First-principles data

At the HSE06 hybrid DFT level, Sr2HfZrP4 (space group P-1) shows a theoretical band gap of 0.00 eV.
According to PBEsol+D3, Tl4SnSe8 (space group R3m) has a theoretical band gap of 0.00 eV.